Simulation summary

- periclase (MgO), nitrogen–nitrogen complex (N_O–N_O), lowest-energy configuration for each charge state: HSE06 hybrid DFT (remark: the supercell may bias an open shell's anisotropy; not checked against measurements) (+2/-1) charge transition level above the VBM at -1.5% hydrostatic volume change 2.270 eV, (+2/-1) charge transition level above the VBM at +1.5% hydrostatic volume change 2.345 eV, Ev-referenced +2/-1 charge-state transition energy at -2% biaxial strain in the (001) plane, most favourable orientation 2.203 eV, Ev-referenced +2/-1 charge-state transition energy at +2% biaxial strain in the (001) plane, most favourable orientation 2.374 eV, (+2/-1) charge transition level above the VBM at -1% strain under uniaxial stress along [110], most favorable defect orientation 2.268 eV, (+2/-1) charge transition level above the VBM at +1% strain under uniaxial stress along [110], most favorable defect orientation 2.308 eV
- rutile SnO2 (P42/mnm), Bi on Sn's site, in its lowest form at each charge: HSE06 hybrid DFT (remark: the supercell may bias an open shell's anisotropy; not checked against measurements) (0/-1) charge transition level above the VBM at -1.5% hydrostatic volume change 2.679 eV, (0/-1) charge transition level above the VBM at +1.5% hydrostatic volume change 2.431 eV, Fermi level above EV at which the stable charge state changes between 0 and -1, with -2% biaxial strain in the (001) plane 2.756 eV, Fermi level above EV at which the stable charge state changes between 0 and -1, with +2% biaxial strain in the (001) plane 2.395 eV, ε(0/-1) − E_VBM under [100] uniaxial stress at -1% strain 2.572 eV, ε(0/-1) − E_VBM under [100] uniaxial stress at +1% strain 2.536 eV